Calculated properties

Formula & Space group & Theory & Remark & Excess enthalpy over a mechanical mixture of Cmmm VCu$_{5}$ and Cmmm MoCu$_{5}$ [meV per atom] \\
\hline
VMoCu10 & C2/m & vdW-DF-C09 & doubtful: it includes the strain energy of another functional's geometry & 17.19 \\